Computed values

Crystal & Space group & System & Method & Remark & Result \\
\hline
non-crystalline Ga-Zn oxide of metal composition Ga:Zn = 5:1 & - & O atom (bonded to 2 Ga and 1 Zn; 3.32 Å from the defect) at interstitial H (charge +1; as a hydroxyl; nearest metals Ga at 2.3 Å, Ga at 2.4 Å, Ga at 2.5 Å, Ga at 2.6 Å and Ga at 3.4 Å) & r²SCAN & such values missed their lab check; a learned potential made the glass; includes a lasting rearrangement of the glass & ¹⁷O quadrupolar coupling constant C_Q 5.22 MHz; quadrupolar asymmetry 0.38 \\
BN (boron nitride) & F-43m & complex of a B monovacancy and Si incorporated on the B sublattice, charge +1, spin 3/2, about Cs symmetry, nucleus: N with 3 B at 1.53 Å, with the most spin & r²SCAN on HSE06 geometries & - & CQ(¹⁴N) 2.65 MHz; spin-up minus spin-down electron count in the atom's Voronoi cell 0.680 electrons \\
clean (111) surface of platinum & - & C atom (in C2H5; bonded to 3 H and C; one of 2 alike) of reacted AlEt3 (split into C2H5Al (on Pt) and 2 × C2H5 (on Pt)), θ = 0.94 nm⁻² & RPBE ΔSCF on r²SCAN+rVV10 geometries & not checked against measurements; other products may be lower & core-level C 1s binding-energy shift (relative to C bonded to 3 H and C in gaseous AlEt3, after adding the adsorbate-free surface's work function) -1.07 eV \\
SiO2(101) surface (α-cristobalite) bearing 4.9 OH/nm² as single silanols & - & reaction O-Cu(acac)* + H2 → O-CuH* + Hacac (co-reactant's ligand exchange; following O-H* + Cu(acac)2 → O-Cu(acac)* + Hacac; the grafted Cu is bonded to one O of the surface), 1.63 nm² surface cell & transition-state theory on ωB97M-V//r²SCAN+rVV10 with a CCSD(T) cluster correction & r2SCAN+rVV10 missed its lab check on barriers; the products lie above the transition state & common logarithm of the barrier-crossing frequency per free site, in s⁻¹, from the gas at 1 Torr and 100 °C -13.5; common logarithm of the barrier-crossing frequency per free site, in s⁻¹, from the gas at 1 Torr and 200 °C -9.9; common logarithm of the barrier-crossing frequency per free site, in s⁻¹, from the gas at 1 Torr and 300 °C -7.6; common logarithm of the barrier-crossing frequency per free site, in s⁻¹, from the gas at 1 Torr and 400 °C -6.0 \\